DFT results

| Crystal | Symmetry | System | Theory | Remark | Result |
|---|---|---|---|---|---|
| Si | Fd-3m | Al on Si's site at the extrinsic stacking fault on (111), charge -1 | r²SCAN (VASP) | - | Bader charge of Al (on the site nearest the fault plane) 1.9 e; shortest Al-Si distance (on the site nearest the fault plane) 2.414 Å; displacement of Al off its site (on the site nearest the fault plane) 0.01 Å; Bader charge of Al (far from the fault) 1.9 e; shortest Al-Si distance (far from the fault) 2.412 Å; displacement of Al off its site (far from the fault) 0.00 Å |
| amorphous HfO₂ with a surface OH density of 6.7 nm⁻² | - | C atom (bonded to 3 H and N; one of 2 alike) of intact adsorbed SiMe3(NMe2), at a coverage of 0.84/nm² | r²SCAN ΔSCF on r²SCAN+rVV10 geometries | not checked against measurements; one small patch, and a learned potential made the glass | core-level C 1s binding-energy shift (relative to C bonded to 3 H and N in gaseous SiMe3(NMe2)) -1.10 eV; initial-state part of the C 1s shift (relative to C bonded to 3 H and N in gaseous SiMe3(NMe2)) 0.19 eV; final-state (screening) part of the C 1s shift (relative to C bonded to 3 H and N in gaseous SiMe3(NMe2)) -1.29 eV |
| gaseous HfCp2(OMe)2 | - | name: bis(cyclopentadienyl)dimethoxohafnium | ωB97M-V//ωB97X-D3(BJ) | not checked against measurements | vertical ionization energy 8.20 eV; adiabatic ionization energy 7.63 eV |
| solution-phase oxidation by HO₂⁻ of the Ge–Si linkage in Ge(SiH₃)₂(OH)–SiH₃ (a cluster mimicking SiGe, with water as solvent) | - | 1 M etchant, +3 explicit H2O, multi-step oxidation | ωB97M-V/SMD//B3LYP-D4 | this method missed its lab check; the change with temperature is unreliable; ωB97M-V's barriers for Ge and SiGe are far above those from measured etch rates | Gibbs energy barrier at 80 °C (largest rise from the reactants or any minimum reached first) 40.6 kJ/mol; log10 of the Eyring rate per bond in s⁻¹ (80 °C, 1 mol/L of etchant) 6.9 |
| α-cristobalite SiO₂(101) surface with 2.4 trimethylsiloxy and 2.4 OH groups per nm² | - | band of the O-H stretch of OH bonded to Si (3 modes per cell), 1.6 nm² supercell | rev-vdW-DF2 | such values missed their lab check in r2SCAN+rVV10; one of several forms of this termination | harmonic wavenumber (intensity-weighted mean) 3657 cm-1 |
| wurtzite GaN | P63mc | interstitial Fe, charge +1, spin 3/2, about C3v symmetry, nucleus: Ga with 4 N at 1.94 to 1.95 Å, 3.83 Å from the atom with the most spin, mean of 3 alike | DD-PBE0 on HSE06 geometries | - | quadrupole coupling eQVzz/h of ⁶⁹Ga -3.81 MHz; net spin on the atom (in its Voronoi cell) 0.002 electrons |
| hafnium interstitial in amorphous W₂N | - | seeded in the largest open-volume sites and relaxed, site-averaged | RPBE on r²SCAN geometries | the same calculation in r2SCAN missed its lab check; a learned potential made the glass; single hops understate the barrier to diffusion | barrier of the easiest single hop 1.94 eV; solution energy at the easiest hop's saddle (against bulk Hf) 0.77 eV |
| gas-phase reaction SnH3(NMe2) → SnH4 + MeN=CH2 | - | - | transition-state theory on ωB97M(2)//PBE0-D3(BJ) | not checked against measurements | log10 of the high-pressure rate constant in s⁻¹ (200 °C) -16.8; log10 of the high-pressure rate constant in s⁻¹ (300 °C) -11.5; log10 of the high-pressure rate constant in s⁻¹ (400 °C) -7.8 |
| O vacancy in the vicinity of the a-InGaZnO₄/a-HfO₂ interface | - | 0.1 Å into the amorphous InGaZnO4 from interface 2, total charge 0, reaction: the O vacancy + H2 → 2 H on its cations | DFT (r2SCAN) | one path at one site in one model; not checked against measurements | reverse barrier 0.41 eV |
| a-InGaZnO (In:Ga:Zn = 10:1:1) | - | O atom (bonded to 2 In and 1 Ga; 2.89 Å from the defect) at an O vacancy holding two H (charge +2; as one H on metal and a hydroxyl; the missing O was bonded to 3 In; nearest metals In at 1.8 Å, In at 2.3 Å, In at 2.3 Å, In at 3.2 Å and In at 3.6 Å) | DFT (r2SCAN) | not checked against measurements; a learned potential made the glass; without the cell's charged background, about 0.2 eV higher per unit of positive charge; with the core hole its sign may differ | initial-state O 1s binding-energy shift (relative to its element's mean in the defect-free film) 0.12 eV; initial-state O 1s binding-energy shift (relative to the same atom without the defect) 0.22 eV |
| gas-phase reaction GaH2(NiPr2) → GaH3 + iPrN=CMe2 | - | - | transition-state theory on ωB97M-V//PBE0-D3(BJ) | not checked against measurements | log10 of the high-pressure rate constant in s⁻¹ (200 °C) -1.8; log10 of the high-pressure rate constant in s⁻¹ (300 °C) 0.9; log10 of the high-pressure rate constant in s⁻¹ (400 °C) 2.7 |
| monoclinic Ga₂O₃ | - | point defect Ag_Ga, on Ga bonded to 6 O at 2.00 Å on average, magnetization 1 μB per cell at charge +1 and 2 μB per cell at charge 0 | DD-r²SCAN | - | transition level above valence band (+1/0) 1.46 eV; transition level below conduction band (+1/0) 4.08 eV |
| reaction Ti(CH3)Cl3(g) + 13/2 [AlH(CH3)2]2(g) → Al3Ti(s) + 7 Al(CH3)3(g) + 3 Al(CH3)2Cl(g) + 13/2 H2(g) | - | - | optB88-vdW//rev-vdW-DF2 | this method missed its lab check, putting depositions too far uphill | electronic reaction energy 3.37 eV; reaction free energy with each gas at 1 bar (200 °C) -3.17 eV; reaction free energy with each gas at 1 bar (300 °C) -4.42 eV; reaction free energy with each gas at 1 bar (400 °C) -5.68 eV |
| monoclinic HfO2(001) between TaN(001) electrodes | - | N atom (bonded to 6 Ta at 2.18 to 2.45 Å; 4.2 Å into the electrode from the electrode's outer plane) in a stack | DFT (r2SCAN) | one small model of the interface; the stack has a lower, rebuilt form | Bader charge of N (ground state) -1.80 e |
| one Pd atom on free-standing single-layer h-BN from which one hexagonal ring of six atoms is removed | - | adsorption site, 66-atom periodic sheet | HSE06+rVV10 on r²SCAN+rVV10 geometries | - | highest filled level relative to the vacuum (on the atom's side) -5.98 eV; lowest empty level relative to the vacuum (on the atom's side) -2.67 eV |
| aqueous [Ru(C4H5NO4)(H2O)3]⁺ | - | octahedral, doublet, ligand bound by 1 amine N and 2 carboxyl O; ligand, in any protonation state: iminodiacetate | ωB97M-V/SMD//B3LYP-D4 with 12 explicit outer waters | - | total intrinsic atomic orbital charge on the outer waters 0.35 e |
| gaseous Ti(OH) | - | name: hydroxotitanium | ωB97M-V//ωB97X-D3(BJ) | not checked against measurements; a ground state's spin is unsure | vertical ionization energy 6.43 eV; adiabatic ionization energy 6.35 eV; vertical electron affinity 0.74 eV; adiabatic electron affinity 0.80 eV |
| Ga–Sb bond oxidation in GaCl₂(H₂O)-SbH₂ (GaSb cluster model) by aqueous Br₂ | - | 1 M etchant, +3 explicit H2O, multi-step oxidation | r²SCAN-D4/SMD//B3LYP-D4 | this method missed its lab check; the change with temperature is unreliable; rough, as its top isn't a saddle; B3LYP-D4 and ωB97M-V disagree, so the saddle may be misplaced; the metal has fewer neighbors than in many solids, so may react far more easily than its film; the metal may hold too few waters; ωB97M-V's barriers on metals are below measured ones | log10 of the Eyring rate per bond in s⁻¹ (80 °C, 1 mol/L of etchant) 8.3 |
| H atom elimination from SiHBrI₂ upon gas-phase electron capture to leave the SiBrI₂⁻ anion | - | - | ωB97M-V//ωB97X-D3(BJ) | not checked against measurements | thermochemical threshold energy at 0 K 0.31 eV |
| AlN | P6₃mc | ordered alloy with Y substituting for 1 of 6 Al atoms, wurtzite-type, uncharged Al₅YN₆ cell in space group P31m, under pure shear stress along [1̄21̄0] on (101̄0), remaining stresses relaxed | RPBE | - | true shear stress (at 21% shear strain) 13.4 GPa; true shear stress (at 24.5% shear strain) 14.0 GPa; true shear stress (at 28% shear strain) 14.1 GPa; true shear stress (at 31.5% shear strain) 13.6 GPa |
| hcp Ru(11-21) with a flat, clean surface | - | (1×1) surface cell | DFT (r2SCAN) | not checked against measurements | fraction of electrons reflected into another band 0.58 |
| amorphous Ga-Zn-O with Ga:Zn = 2:1 | - | O atom (bonded to 2 Ga and 1 Zn; 1.59 Å from the defect) at interstitial H (charge +1; as a hydroxyl; nearest metals Zn at 2.2 Å, Zn at 2.4 Å, Zn at 2.5 Å, Ga at 2.7 Å and Zn at 2.9 Å) | DFT (r2SCAN) | such values missed their lab check; a learned potential made the glass | quadrupole coupling C_Q of ¹⁷O 3.43 MHz; field-gradient asymmetry η 0.42 |
| hydrogenated silicon nitride glass (SiN:H, H atomic fraction 20%) represented by Si₄₄N₆₂H₂₆ | - | reaction Si-H + NH3 → Si-NH2 + H2 of one molecule with one Si-H bond, at one 1.48 Å bond selected for a low transition-state energy, attacked Si coordinated by H (1.48 Å) and three N (1.72, 1.73 and 1.75 Å), leaving H by 1 Si | r²SCAN+rVV10 | this method missed its lab check on reaction energies; the glass is a bond-switching model | reaction energy (from the free gas and the empty glass, with the by-product removed to the gas, negative if favourable) -0.77 eV |
| cleavage of the Si–C bond in SiF₃-CH₃, a molecular model of low-k organosilicate glass, by aqueous HF | - | microsolvated by 3 extra waters, 1 mol/L etchant, associative route | LC-ωPBE-D3(BJ)/SMD//B3LYP-D4 | this method missed its lab check; the change with temperature is unreliable | log10 of the Eyring rate per bond in s⁻¹ (80 °C, 1 mol/L of etchant) -9.5 |